AlRe2 (#139), (110) facet
functional: DFT (PBE)
WF: 4.68 eV

Rh3Sr2Ge (#166)
functional: r2SCAN meta-GGA
ΔHf: -0.53 eV/atom

LiKSiF6 (#131)
functional: r2SCAN meta-GGA
calculated energy band gap: 8.84 eV

Al6AcBa (#129)
functional: r2SCAN meta-GGA
remark: the magnetic order is undecided
highest magnetic moment on any atom: 0.18 μ_B
μ0M: 0.04 T
spin polarization ratio at the Fermi energy (absolute value): 1 %

magnesium-doped GaP with a dopant concentration of 10^16.8 cm⁻³, grown at 620 °C and anion share 0.8
functional: VASP (PBEsol)
log10 p (cm^-3): 16.79
acceptor ionisation energy: 0.0392 eV
supersaturation in energy terms: -0.439 eV

H in Mo with 1000 ppm Rh at 100 °C
functional: PBE with harmonic transition-state theory and trapping
log10 of the apparent diffusivity in m²/s: -9.911

PdZnCl4 (#15)
functional: HSE06 hybrid DFT
calculated minimum vertical gap between the valence and conduction bands: 3.17 eV

Re2Bi5NaO16 (#2)
functional: r2SCAN+rVV10
net magnetization: 0.00 μB per atom

BaMnCuP2 (I-4m2)
functional: r2SCAN+rVV10
decomposition energy (negative if stable): 6 meV per atom

Mg3Au (P63/mmc), (10-13) surface
functional: r2SCAN meta-GGA
WF: 3.85 eV

PbTl2Se2 (#164)
functional: HSE06+D3
ΔHf: -0.45 eV/atom

CeOs2 (Fd-3m)
functional: DFT (PBE)
ρ_calc: 15.58 g cm⁻³
decomposition energy (negative if stable): 11 meV per atom
E_coh: 7.28 eV/atom
electronic DOS g(EF): 1.03 per eV per atom